Crystal & Space group & Case & Functional & Remark & Result \\
\hline
ordered Sn₀.₂₅Si₀.₇₅ & P6̄m2, #187 & - & r²SCAN & - & θD^el 416.5 K \\
SrZn₃O₄ & Pm3̄m, #221 & - & vdW-DF-C09 & - & electronic DOS in a window of about ±0.2 eV centered on the Fermi energy 0.188 states/eV per atom; G_VRH 77.68 GPa; Hill-averaged Young's modulus 197.2 GPa; C11 259.4 GPa; C12 84.20 GPa; C44 71.69 GPa \\
InAl₂NAs₂ & Cm, #8 & with the lattice vectors of InAl₂NSb₂ & HISS & - & electronic DOS in a window of about ±0.2 eV centered on the Fermi energy 0.217 states/eV per atom \\
Cu3Pd & R-3m & - & r²SCAN & without LO-TO splitting & highest-frequency Γ mode without LO–TO splitting 260 cm^-1 \\
VMoIrRh & Pmmm, #47 & - & r²SCAN & - & E_f -0.4 eV atom⁻¹ \\
CuYGe & P6₃mc, #186 & - & PBEsol & - & lowest ω_opt(Γ) (< 0 if imaginary) 89.10 cm^-1 \\
ordered ZrS₁.₂₅Se₀.₇₅ & Pm, #6 & - & OFR2 & - & computed direct band gap 0.808 eV \\
ordered In₀.₂₅Al₀.₇₅N & Pm, #6 & - & r2SCANh & - & computed direct band gap 3.320 eV \\
Al3PSb2 & I-4m2 & -4.5% biaxial strain in the (001) plane, other dimensions held & B3PW91 & - & computed direct band gap 1.830 eV \\
HfPt2Ga & P63/mmc & +1.5% biaxial strain in the (11-20) plane & HISS & - & electronic DOS in a window of about ±0.2 eV centered on the Fermi energy 0.260 states/eV per atom; E(ε) − E(0) 7.852 meV/atom; mean in-plane normal stress in the tension-positive convention 4.877 GPa \\
GaFeN₈ & P1̄, #2 & - & LAK & doubtful: it includes the strain energy of another functional's geometry & E_f 0.6 eV atom⁻¹ \\
NaCdClBr2 & P21/m & - & r2SCAN+D3(BJ)-ATM & - & εs 7 \\